DFT results

PBEsol+DMFT run on Ni4IrCu2 intermetallic [C2/m, No. 12] finished: largest lasting moment of a d shell in the paramagnet = 0.229 μB, largest instantaneous moment of a d shell = 1.031 μB, mass enhancement of the quasiparticles = 1.668
PBEsol+DMFT run on Mg3Y3RhAgZn [P-6] finished: largest lasting moment of a d shell in the paramagnet = 0.000 μB, largest instantaneous moment of a d shell = 1.147 μB, mass enhancement of the quasiparticles = 1.005
PBEsol+DMFT run on VPt8 intermetallic [I4/mmm, No. 139] finished: largest lasting moment of a d shell in the paramagnet = 0.318 μB, largest instantaneous moment of a d shell = 1.875 μB, mass enhancement of the quasiparticles = 1.051
PBEsol+DMFT run on VTi2Si2C5 [P3m1, No. 156] finished: largest lasting moment of a d shell in the paramagnet = 0.359 μB, largest instantaneous moment of a d shell = 1.706 μB, mass enhancement of the quasiparticles = 1.199
PBEsol+DMFT run on Co2Pt2Ni3 intermetallic [R-3m, No. 166], -1.2% [1-100] uniaxial strain finished: largest lasting moment of a d shell in the paramagnet = 1.430 μB, largest instantaneous moment of a d shell = 1.841 μB, mass enhancement of the quasiparticles = 3.197
PBEsol+DMFT run on NbS [P-6m2], +1.5% uniaxial strain along [1-100], other dimensions held finished: largest lasting moment of a d shell in the paramagnet = 0.135 μB, largest instantaneous moment of a d shell = 1.721 μB, mass enhancement of the quasiparticles = 1.124
PBEsol+DMFT run on Nb3Fe intermetallic [P4/mmm, No. 123] finished: largest lasting moment of a d shell in the paramagnet = 0.631 μB, largest instantaneous moment of a d shell = 1.942 μB, mass enhancement of the quasiparticles = 1.534
PBEsol+DMFT run on Pd2Ga3 [P63/mmc], on the lattice of Pd2Sn3 finished: largest lasting moment of a d shell in the paramagnet = 0.007 μB, largest instantaneous moment of a d shell = 0.718 μB, mass enhancement of the quasiparticles = 1.009
PBEsol+DMFT run on TiS3 (titanium sulfide) [P21/m, No. 11], +5.4% shear, axes [100] and [010] finished: largest lasting moment of a d shell in the paramagnet = 0.045 μB, largest instantaneous moment of a d shell = 1.486 μB
PBEsol+DMFT run on Ti3Ag3Au intermetallic [Cmcm, No. 63], 44% unlike-species pairs, Cmcm ordering finished: largest lasting moment of a d shell in the paramagnet = 0.566 μB, largest instantaneous moment of a d shell = 1.752 μB, mass enhancement of the quasiparticles = 1.489
PBEsol+DMFT run on TaTiCo3Al3 intermetallic [Pmm2, No. 25] finished: largest lasting moment of a d shell in the paramagnet = 0.296 μB, largest instantaneous moment of a d shell = 1.643 μB, mass enhancement of the quasiparticles = 1.377
PBEsol+DMFT run on SrCaFeSnO6 [F-43m] finished: largest lasting moment of a d shell in the paramagnet = 3.800 μB, largest instantaneous moment of a d shell = 3.954 μB
PBEsol+DMFT run on LiTiPtGa intermetallic [P4/nmm, No. 129] finished: largest lasting moment of a d shell in the paramagnet = 0.115 μB, largest instantaneous moment of a d shell = 1.605 μB, mass enhancement of the quasiparticles = 1.137
PBEsol+DMFT run on Hf2Ti2Mn3Ir intermetallic [Pmmm, No. 47], biaxial ε∥ = -0.8%, (100) plane finished: largest lasting moment of a d shell in the paramagnet = 0.464 μB, largest instantaneous moment of a d shell = 1.935 μB, mass enhancement of the quasiparticles = 1.409
PBEsol+DMFT run on TlCdCrBr6 (thallium cadmium chromium bromide) [P312, No. 149] finished: largest lasting moment of a d shell in the paramagnet = 3.150 μB, largest instantaneous moment of a d shell = 3.325 μB
PBEsol+DMFT run on ScMnNi4 intermetallic [F-43m, No. 216] finished: largest lasting moment of a d shell in the paramagnet = 3.789 μB, largest instantaneous moment of a d shell = 3.895 μB